{"compound": "Zr3CN", "system": "(0001)-oriented film, approx. thickness 10 Å, Si instead of the outermost C", "method": "GGA-PBEsol", "WF [eV]": 5.10}
{"compound": "Mg3RuC4(100) surface", "space_group": "Immm, No. 71", "system": "d_slab = 3.4 Å", "method": "GGA-PBEsol", "WF [eV]": 2.94}
{"compound": "Sn", "space_group": "Fm-3m", "system": "(311) surface, 8.6 Å film", "experimental value": "Sn (phase not stated): work function = 4.42 eV (relatively uncertain value, contact potential difference)", "method": "r²SCAN", "remark": "doubtful: the cells may differ in a second way, such as a distortion that only some of them made, so their differences needn't come from the stated change", "WF [eV]": 4.01}
{"compound": "WSSe", "space_group": "R3m, No. 160", "system": "two-dimensional (2D) nanosheet, N = 5 layers", "method": "r2SCAN+rVV10", "remark": "doubtful", "WF [eV]": 5.75}
{"compound": "FeB(001) surface", "space_group": "Cmcm, No. 63", "system": "d_slab = 5.9 Å", "experimental value": "FeB (Pnma): work function = 3.6 eV", "method": "GGA-PBEsol", "WF [eV]": 5.07}
{"compound": "LiCoAs", "space_group": "P4/nmm", "system": "(001) surface, 18.2 Å film", "method": "GGA-PBEsol", "WF [eV]": 3.00}
{"compound": "Co4Cu(001) surface", "space_group": "Immm, No. 71", "system": "d_slab = 12.2 Å", "method": "r²SCAN", "WF [eV]": 4.17}
{"compound": "ZrMo2S6", "space_group": "Cm, No. 8", "system": "two-dimensional (2D) nanosheet, 1 layer thick", "method": "GGA-PBE", "WF [eV]": 6.03}
{"compound": "AlSnN2Br(100) surface", "space_group": "I-4m2, No. 119", "system": "d_slab = 7.4 Å", "method": "DFT-LDA", "WF [eV]": 5.56}
{"compound": "PdNi(001) surface", "space_group": "C2/m, No. 12", "system": "d_slab = 4.3 Å", "method": "GGA-PBEsol", "WF [eV]": 5.18}
{"compound": "TaNbMo2S8", "system": "sheet", "method": "r²SCAN", "WF [eV]": 6.13}
{"compound": "Cu2Al3", "space_group": "P-3m1", "system": "(10-10) surface, 14.4 Å film", "method": "GGA-PBE", "WF [eV]": 4.59}
{"compound": "CsCl-type RuSi(110) surface", "space_group": "Pm-3m, No. 221", "system": "d_slab = 6.2 Å", "method": "GGA-PBEsol", "WF [eV]": 5.01}
{"compound": "Co2HfSi2(100) surface", "space_group": "I4/mmm, No. 139", "system": "d_slab = 7.5 Å", "method": "GGA-PBE", "WF [eV]": 4.58}
{"compound": "CrSnO4(100) surface", "space_group": "Cmmm, No. 65", "system": "d_slab = 9.8 Å", "method": "PBEsol+U", "WF [eV]": 7.40}
{"compound": "zinc blende TaC(110) surface", "system": "d_slab = 10.1 Å", "experimental value": "TaC (Fm-3m): work function = 3.8 eV", "method": "PW91", "WF [eV]": 4.07}